We ran r2SCAN on Zr3O(11-21) surface (P6322, hexagonal) and found that its r²SCAN adsorption energy E_ads of molecularly adsorbed NH3 is -1.19 eV.
We ran r2SCAN+rVV10 on corundum-type V2O3 (R-3c, rhombohedral) and found that its ρ is 5.07 g/cm³, its cohesive energy of the solid is 6.39 eV atom⁻¹ and its density of states at the Fermi energy is 0.478 per eV per atom. In experiments on V2O3 (R-3c), the density is 4.843 g/cm³ (corundum) and the cohesive energy is 6.21 eV per atom (heats of formation).
When Ba4Ta2O9 (P63/m) is calculated with r2SCAN+rVV10, the formation energy from the elements is -3.28 eV atom⁻¹.
We ran vdW-DF3-opt2 on Ta5Se2 (I4/mmm) and found that its total magnetic moment per atom is 0.00 μ_B/atom.
When Ag16Cd7VSi8O32 (P1) is calculated with r2SCAN (remark: the magnetic order is undecided), the maximum atomic magnetic moment μ_max is 1.44 Bohr magnetons, the Js is 0.03 T, the magnitude of the spin polarisation of the Fermi-level density of states is 2 % and the magnetic energy difference ΔE = E_other − EFM (lowest-energy other order) is 0.0 meV per magnetic atom.
We ran HSE06 on CaNbO4 (Imma) and found that its total magnetic moment per atom is 0.00 μ_B/atom.
When BiSb2Te3 (P-3m1, trigonal) is calculated with HSE06+D3, the formation energy from the elements is -0.15 eV atom⁻¹.
When a neutral Te vacancy in Cu2PdTe6 (P21/c) (Te-rich) is calculated with r2SCAN+rVV10, the energy of formation is 0.86 eV.
When Ca2V2O7 (P-1, triclinic) is calculated with r2SCAN, the separation between the self-trapped electron level and the bottom of the conduction band is 1.80 eV, the self-trapping energy EST for electrons is 0.86 eV and the depth of the small electron polaron state localised on vanadium is 1.80 eV.
When CsHgSbSe3 (Cmc21, orthorhombic) is calculated with r2SCAN+rVV10, the total magnetic moment per atom is 0.00 μ_B/atom.
We ran r2SCAN on Ca7Pd8GaTe8O48 (P1, triclinic) and found that its incompressibility is 112 GPa.
We ran r2SCAN on TaGe(101) surface (Cmcm, orthorhombic) and found that its surface formation energy is 0.88 J/m^2.